Simulation summary

reaction 2 Ti(C6H6)2(g) + 1/2 Si2Cl6(g) → TiSi(s) + TiCl3(g) + 2 C6H6(g) + 6 C2H2(g) by RPBE//rev-vdW-DF2 (remark: this method missed its lab check, putting depositions too far uphill) => reaction energy (electronic) 10.01 eV, ΔG at 200 °C with each gas at 1 bar 4.16 eV, ΔG at 300 °C with each gas at 1 bar 3.05 eV, ΔG at 400 °C with each gas at 1 bar 1.94 eV
reaction 2 NiCp2(g) + 3 Al(CH3)3(g) + 13/2 H2(g) → Ni2Al3(s) + 4 CpH(g) + 9 CH4(g) by r2SCAN+rVV10//rev-vdW-DF2 (remark: this method missed its lab check, putting depositions too far uphill) => reaction energy (electronic) -10.76 eV, ΔG at 200 °C with each gas at 1 bar -9.89 eV, ΔG at 300 °C with each gas at 1 bar -9.93 eV, ΔG at 400 °C with each gas at 1 bar -9.92 eV
reaction Ru(cymene)(chd)(g) + 69/4 O2(g) → Ru(s) + 16 CO2(g) + 17/2 H2(g) + 5/2 H2O(g), chd: 1,3-cyclohexadiene, cymene: p-cymene by RPBE//rev-vdW-DF2 (remark: this method missed its lab check, putting depositions too far uphill) => reaction energy (electronic) -67.49 eV, ΔG at 200 °C with each gas at 1 bar -73.52 eV, ΔG at 300 °C with each gas at 1 bar -74.54 eV, ΔG at 400 °C with each gas at 1 bar -75.60 eV
reaction 5 Mo(N(CH3)2)4(g) + 3 SiH4(g) → Mo5Si3(s) + 16 HN(CH3)2(g) + 4 CH3NCH2(g) by optB88-vdW//rev-vdW-DF2 (remark: this method missed its lab check, putting depositions too far uphill) => reaction energy (electronic) -4.89 eV, ΔG at 200 °C with each gas at 1 bar -13.06 eV, ΔG at 300 °C with each gas at 1 bar -14.89 eV, ΔG at 400 °C with each gas at 1 bar -16.69 eV
reaction MoBr4(g) + 1/2 N2H4(g) → MoN(s) + 2 Br2(g) + H2(g) by RPBE//rev-vdW-DF2 (remark: this method missed its lab check, putting depositions too far uphill) => reaction energy (electronic) 2.30 eV, ΔG at 200 °C with each gas at 1 bar 1.41 eV, ΔG at 300 °C with each gas at 1 bar 1.28 eV, ΔG at 400 °C with each gas at 1 bar 1.16 eV
the reaction Ir(CH2CHCH2)(CO)3(g) + 17/2 O3(g) → Ir(s) + 3 CO2(g) + 3 CO(g) + 17/2 O2(g) + 5/2 H2O(g) by rev-vdW-DF2 (remark: this method missed its lab check, putting depositions too far uphill) => reaction energy (electronic) -27.27 eV, ΔG at 200 °C with each gas at 1 bar -32.30 eV, ΔG at 300 °C with each gas at 1 bar -33.36 eV, ΔG at 400 °C with each gas at 1 bar -34.38 eV
the reaction Cu(hfac)2(g) + 2 AlH3(N(CH3)3)(g) → Cu(s) + 2 AlH2(hfac)(g) + 2 N(CH3)3(g) + H2(g), hfac: hexafluoroacetylacetonate by r2SCAN+rVV10//rev-vdW-DF2 (remark: this method missed its lab check, putting depositions too far uphill) => reaction energy (electronic) -2.68 eV, ΔG at 200 °C with each gas at 1 bar -4.19 eV, ΔG at 300 °C with each gas at 1 bar -4.47 eV, ΔG at 400 °C with each gas at 1 bar -4.76 eV
the reaction Ni(iPr-amd)2(g) + Si2H6(g) → NiSi2(s) + 6 C2H2(g) + 4 HCN(g) + 12 H2(g), iPr-amd: N,N'-diisopropylacetamidinate by optB88-vdW//rev-vdW-DF2 (remark: this method missed its lab check, putting depositions too far uphill) => reaction energy (electronic) 23.05 eV, ΔG at 200 °C with each gas at 1 bar 6.54 eV, ΔG at 300 °C with each gas at 1 bar 3.72 eV, ΔG at 400 °C with each gas at 1 bar 0.88 eV